Computed values

HSE06 ΔSCF on r2SCAN geometries predicts that a pair made of B on the Al site and Ge on the Al site (B_Al–Ge_Al) in w-aluminium nitride (charge +1, atom: N with 1 B at 1.78 Å, 1 Ge at 1.91 Å and 2 Al at 1.96 Å, 1.8 Å from the defect) (remark: such values missed their lab check) has a core-level N 1s binding-energy shift (relative to the perfect crystal) of 1.34 eV.
HSE06 ΔSCF on r2SCAN+rVV10 geometries gives an N atom (bonded to 2 C and Hf; one of 2 alike) of intact adsorbed HfCp(NMe2)3 on hydroxyl-covered monoclinic HfO2(001) with a bridging OH density of 7.6 × 10¹⁴ cm⁻² (adsorbed at a surface density of 0.95 × 10¹⁴ per cm²) (remark: not checked against measurements; partly dissociated, with a bond stretched by over 18%; at best metastable, as a reacted form is lower) a core-level N 1s binding-energy shift (relative to N bonded to 2 C and Hf in gaseous HfCp(NMe2)3, a mean over 3 such atoms) of -0.39 eV.
PBEsol ΔSCF on r2SCAN+rVV10 geometries gives an N atom (in C8H25HfN4; bonded to 2 C and Hf; one of 3 alike) of reacted Hf(NMe2)4 (split into C6H18HfN3 (on O) and C2H7N (with H from the slab, with no bond to the surface)) on OH/H-terminated GaN(10-10) (one OH on each top-layer Ga, one H on each top-layer N) (adsorbed at a surface density of 1.01 × 10¹⁴ per cm²) (remark: not checked against measurements; other products may be lower) a core-level N 1s binding-energy shift (relative to N bonded to 2 C and Hf in gaseous Hf(NMe2)4) of -1.42 eV.
PBEsol ΔSCF on HSE06 geometries predicts that an N atom (bonded to 3 Ga at 1.90 to 1.92 Å and 1 Hf at 2.61 Å; 0.0 Å from the defect's centre; 0.9 Å into the GaN from the interface at the N face (000-1) of GaN) at an N dangling bond (backed by three Ga) (charge -1; 0.9 Å into the GaN from the interface at the N face (000-1) of GaN) in a stack of HfO2/GaN(0001) (remark: atoms' shifts narrowly missed their lab check; one small model of the interface) has a core-level N 1s binding-energy shift (relative to the mean line inside the GaN without the defect) of -1.00 eV, an initial-state part of the N 1s shift (relative to the mean line inside the GaN without the defect) of -0.90 eV and a final-state (screening) part of the N 1s shift (relative to the mean line inside the GaN without the defect) of -0.10 eV.
PBEsol ΔSCF on HSE06 geometries predicts that an N atom (bonded to 1 N at 1.64 Å, 2 Si at 1.78 to 1.82 Å and 1 Ga at 2.06 Å; 2.7 Å from the defect's centre; 1.3 Å into the amorphous Si3N4 from the interface at the Ga face (0001) of GaN) at an N dangling bond (backed by two Si and one Ga) (charge +1; 1.3 Å into the amorphous Si3N4 from the interface at the Ga face (0001) of GaN) in a stack of Si3N4 on the polar faces of GaN (remark: atoms' shifts narrowly missed their lab check; one small model of the interface; includes a wider rearrangement of the stack) has a core-level N 1s binding-energy shift (relative to the same atom without the defect) of 2.33 eV, an initial-state part of the N 1s shift (relative to the same atom without the defect) of 2.65 eV and a final-state (screening) part of the N 1s shift (relative to the same atom without the defect) of -0.32 eV.
PBEsol ΔSCF on HSE06 geometries predicts that an N atom (bonded to 1 H at 1.03 Å, 2 Si at 1.90 to 1.91 Å and 1 Ga at 2.12 Å; 4.0 Å from the defect's centre; 1.4 Å into the amorphous Si3N4 from the interface at the metal face (0001) of Al0.25Ga0.75N) at a Ga dangling bond (backed by three N) (charge +1; 1.1 Å into the Al0.25Ga0.75N from the interface at the metal face (0001) of Al0.25Ga0.75N) in a stack of Si3N4 on the polar faces of Al0.25Ga0.75N (remark: atoms' shifts narrowly missed their lab check; one small model of the interface; includes this model's interface dipole) has a core-level N 1s binding-energy shift (relative to the mean line inside the Al0.25Ga0.75N without the defect) of 1.93 eV, an initial-state part of the N 1s shift (relative to the mean line inside the Al0.25Ga0.75N without the defect) of 1.54 eV and a final-state (screening) part of the N 1s shift (relative to the mean line inside the Al0.25Ga0.75N without the defect) of 0.39 eV.
r2SCAN ΔSCF on HSE06 geometries gives an N atom (bonded to 1 H at 1.00 Å and 3 Ga at 1.96 Å; bonded to the added H; 3.9 Å into the GaN from the interface at the Ga face (0001) of GaN) at interstitial H (charge +1; 5.0 Å into the GaN from the interface at the Ga face (0001) of GaN) in a stack of Al0.25Ga0.75N grown pseudomorphically on GaN(0001) (remark: atoms' shifts narrowly missed their lab check; one small model of the interface; the alloy is an ordered stand-in) a core-level N 1s binding-energy shift (relative to the mean line inside the GaN without the defect) of 1.28 eV.
PBEsol ΔSCF on r2SCAN+rVV10 geometries gives an N atom (in NH; bonded to H, and to O of the surface; donating an H bond to O) of reacted atomic N (turned into NH (with H from the slab, on O)) on hydroxylated α-Al2O3(0001) slab carrying 15.3 bridging OH groups per square nanometer of surface (adsorbed at a surface density of 0.73 × 10¹⁴ per cm²) (remark: not checked against measurements; other products may be lower; less sure, as electrons probably drifted into a level that the hole pulls down; about the mean of a spin-split line) a core-level N 1s binding-energy shift (relative to N bonded to 3 H in gaseous NH3) of -1.98 eV.
HSE06 ΔSCF gives an N atom (bonded to 3 Si at 1.72 to 1.79 Å; 3.2 Å from the defect's centre; 0.9 Å into the amorphous SiO2 from the interface) at an N vacancy with added Cl (charge +2; 1.9 Å into the amorphous SiO2 from the interface) in a stack of SiO2 film on Si3N4 (remark: atoms' shifts narrowly missed their lab check; one small model of the interface; atoms move off their sites) a core-level N 1s binding-energy shift (relative to the same atom without the defect) of 1.86 eV.
RPBE ΔSCF on r2SCAN+rVV10 geometries gives an N atom (in H3N2; bonded to 2 H and N, and to Cu of the surface) of the adsorbed product of the step N2H4 → NHNH2* + H* (N2H4 dissociates at a bond to H) on bare Cu(110) (coverage 0.93 per nm²) (remark: not checked against measurements; the product may have lower forms) a core-level N 1s binding-energy shift (relative to N bonded to 2 H and N in gaseous N2H4, after adding the adsorbate-free surface's work function) of -1.37 eV.
HSE06 ΔSCF on r2SCAN+rVV10 geometries predicts that an N atom (in C11H24HfN3; bonded to 2 C and Hf; N-C 1.44 to 1.45 Å, N-Hf 2.01 Å) of reacted HfCp(NMe2)3 (turned into C11H24HfN3 (with H from the slab, on O)) on OH-terminated anatase TiO2(001) (4.7 terminal OH nm⁻²) (adsorbed at a surface density of 0.78 × 10¹⁴ per cm²) (remark: not checked against measurements; the real surface's full reconstruction is left out; other products may be lower) has a core-level N 1s binding-energy shift (relative to N bonded to 2 C and Hf in gaseous HfCp(NMe2)3, a mean over 3 such atoms) of -0.14 eV.
r2SCAN ΔSCF predicts that a pair made of a B-on-N antisite and C on the N site (B_N–C_N) in hexagonal boron nitride (at the measured lattice, charge +3, atom: N with 4 B at 1.54 to 1.58 Å, 1.5 Å from the defect) (remark: such values missed their lab check) has a core-level N 1s binding-energy shift (relative to the perfect crystal) of 4.43 eV, an initial-state part of the N 1s shift (relative to the perfect crystal) of 4.63 eV and a final-state (screening) part of the N 1s shift (relative to the perfect crystal) of -0.20 eV.
RPBE ΔSCF on r2SCAN+rVV10 geometries gives an N atom (bonded to 2 C and Hf, and to Ti of the surface; one of 3 alike) of intact adsorbed Hf(NEtMe)4 on clean TiN(100) slab (adsorbed at a surface density of 0.56 × 10¹⁴ per cm²) (remark: not checked against measurements; the hole is probably overscreened in this small cell) a core-level N 1s binding-energy shift (relative to N bonded to 2 C and Hf in gaseous Hf(NEtMe)4, after adding the adsorbate-free surface's work function) of -0.96 eV.
PBEsol ΔSCF on HSE06 geometries predicts that an N atom (bonded to 3 Ga at 1.84 to 1.85 Å; 2.1 Å from the defect's centre; 6.2 Å into the GaN from the interface at the N face (000-1) of GaN) at a Ga vacancy (charge -3; 6.1 Å into the GaN from the interface at the Ga face (0001) of GaN) in a stack of Al2O3/GaN(0001) (remark: atoms' shifts narrowly missed their lab check; one small model of the interface; the glass has partly ordered) has a core-level N 1s binding-energy shift (relative to the mean line inside the GaN without the defect) of -2.40 eV, an initial-state part of the N 1s shift (relative to the mean line inside the GaN without the defect) of -2.46 eV and a final-state (screening) part of the N 1s shift (relative to the mean line inside the GaN without the defect) of 0.06 eV.
r2SCAN ΔSCF on HSE06 geometries predicts that an N atom (bonded to 1 Si at 1.77 Å and 3 Ga at 1.98 to 2.04 Å; bonded to the added Si; 1.4 Å into the GaN from the interface at the Ga face (0001) of GaN) at a Ga dangling bond (backed by three N) with Si in place of the Ga (charge +1; spin moment 1 μB; 0.8 Å into the GaN from the interface at the Ga face (0001) of GaN) in a stack of GaN/SiO2 heterostructure formed on the polar surfaces of GaN (remark: atoms' shifts narrowly missed their lab check; one small model of the interface; the mean of any spin-split line) has a core-level N 1s binding-energy shift (relative to the same atom without the defect) of 1.02 eV.
PBEsol ΔSCF on r2SCAN+rVV10 geometries gives an N atom (in C3H10NSi; bonded to H and Si, and to Si of the surface) of reacted SiMe3(NHSiMe3) (split into C3H9Si (on Si) and C3H10NSi (on Si)) on bare NiSi(010), in the setting Pnma, whose b is the shortest axis (coverage 0.44 per nm²) (remark: not checked against measurements; the thin slab distorts; the surface is metastable, as it has a lower form; other products may be lower) a core-level N 1s binding-energy shift (relative to N bonded to H and 2 Si in gaseous SiMe3(NHSiMe3), after adding the adsorbate-free surface's work function) of -1.12 eV.
PBEsol ΔSCF on r2SCAN+rVV10 geometries predicts that an N atom (bonded to 3 C, and to Zr of the surface) of intact adsorbed NMe3 on hydroxyl-covered monoclinic ZrO2(-111) with a bridging OH density of 4.5 × 10¹⁴ cm⁻² (adsorbed at a surface density of 0.75 × 10¹⁴ per cm²) (remark: not checked against measurements) has a core-level N 1s binding-energy shift (relative to N bonded to 3 C in gaseous NMe3) of -0.30 eV.
r2SCAN ΔSCF on r2SCAN+rVV10 geometries predicts that an N atom (bonded to C and W) of intact adsorbed W(NtBu)2(NMe2)2 on clean C54 TiSi2(001) surface (adsorbed at a surface density of 0.64 × 10¹⁴ per cm²) (remark: not checked against measurements; the thin slab distorts; the surface is metastable, as it has a lower form; partly dissociated, with a bond stretched by over 18%; a bond of the surface opens) has a core-level N 1s binding-energy shift (relative to N bonded to C and W in gaseous W(NtBu)2(NMe2)2, after adding the adsorbate-free surface's work function) of -1.75 eV, an initial-state part of the N 1s shift (relative to N bonded to C and W in gaseous W(NtBu)2(NMe2)2, after adding the adsorbate-free surface's work function) of 0.44 eV and a final-state (screening) part of the N 1s shift (relative to N bonded to C and W in gaseous W(NtBu)2(NMe2)2, after adding the adsorbate-free surface's work function) of -2.19 eV.
PBEsol ΔSCF on r2SCAN+rVV10 geometries gives an N atom (bonded to 3 Si, and to Si of the surface) of intact adsorbed trisilylamine on p(2×2) asymmetric-dimer phase of clean Si0.5Ge0.5(100) (adsorbed at a surface density of 0.82 × 10¹⁴ per cm²) (remark: not checked against measurements; one random arrangement of the alloy; at best metastable, as a reacted form is lower) a core-level N 1s binding-energy shift (relative to N bonded to 3 Si in gaseous SiH3(NSi2H6)) of 0.09 eV.
HSE06 ΔSCF on r2SCAN+rVV10 geometries gives an N atom (in C4H12NO3Si; bonded to H, C and Si; accepting an H bond from O, donating an H bond to O) of the adsorbed product of the step O-SiH2(NHtBu)* + O3 → O-SiH(NHtBu)(OOOH)* (earlier: SiH2(NHtBu)2 binds at O-H and loses NHtBu as tBuNH2) on α-cristobalite SiO2(101) surface with 4.9 single silanol groups per nm² (adsorbed at a surface density of 0.61 × 10¹⁴ per cm²) (remark: not checked against measurements; the product may have lower forms) a core-level N 1s binding-energy shift (relative to N bonded to H, C and Si in gaseous SiH2(NHtBu)2) of 0.71 eV.
PBEsol ΔSCF on r2SCAN+rVV10 geometries gives an N atom (in H3N2; bonded to 2 H and N; accepting an H bond from O, donating an H bond to O) of the adsorbed product of the step OH* + N2H4 → NHNH2* + H2O on hydroxylated rutile SnO2(110) (OH_t 4.7 nm⁻², OH_br 4.7 nm⁻²) (adsorbed at a surface density of 0.78 × 10¹⁴ per cm²) (remark: not checked against measurements; the product may have lower forms) a core-level N 1s binding-energy shift (relative to N bonded to 2 H and N in gaseous N2H4) of -0.36 eV.
PBEsol ΔSCF on r2SCAN geometries gives an N atom (bonded to 5 Ti at 2.05 to 2.12 Å; 2.2 Å from the defect's centre; 4.3 Å into the electrode from the electrode's other outer plane) at a Ti vacancy (4.3 Å into the electrode from the electrode's outer plane) in a stack of monoclinic ZrO2(010) between TiN(001) electrodes with 5.5 more O per nm² (remark: atoms' shifts narrowly missed their lab check; one small model of the interface) a core-level N 1s binding-energy shift (relative to the same atom without the defect) of -0.60 eV, an initial-state part of the N 1s shift (relative to the same atom without the defect) of -0.55 eV and a final-state (screening) part of the N 1s shift (relative to the same atom without the defect) of -0.05 eV.
RPBE ΔSCF on r2SCAN+rVV10 geometries gives an N atom (bonded to 3 C and Al) of intact adsorbed AlH3(NMe3) on Ir(111)-(2×2)-O (θ = 1/4, fcc sites) (adsorbed at a surface density of 0.98 × 10¹⁴ per cm²) (remark: not checked against measurements; at best metastable, as a reacted form is lower) a core-level N 1s binding-energy shift (relative to N bonded to 3 C and Al in gaseous AlH3(NMe3), after adding the adsorbate-free surface's work function) of -1.60 eV.
r2SCAN ΔSCF on r2SCAN+rVV10 geometries predicts that an N atom (bonded to H and 2 C, and to Si of the surface) of intact adsorbed HNMe2 on bare β-Si3N4(10-10) (coverage 0.76 per nm²) (remark: not checked against measurements; a bond of the surface opens) has a core-level N 1s binding-energy shift (relative to N bonded to H and 2 C in gaseous HNMe2) of 3.18 eV, an initial-state part of the N 1s shift (relative to N bonded to H and 2 C in gaseous HNMe2) of 4.72 eV and a final-state (screening) part of the N 1s shift (relative to N bonded to H and 2 C in gaseous HNMe2) of -1.54 eV.